When zinc-blende CdS in F-43m is calculated with revPBE+D3(BJ), the E − E_WZ is 1.78 meV atom⁻¹.
We ran DFT-PBE on cubic CdSe in F-43m, cubic and found that its E − E_WZ is -1.10 meV atom⁻¹.
We ran DFT (LDA) on CdTe (remark: doubtful: it includes the strain energy of another functional's geometry) and found that its E − E_WZ is -4.65 meV atom⁻¹.
When zinc-blende BN is calculated with DFT (LDA), the E − E_WZ is -17.83 meV atom⁻¹.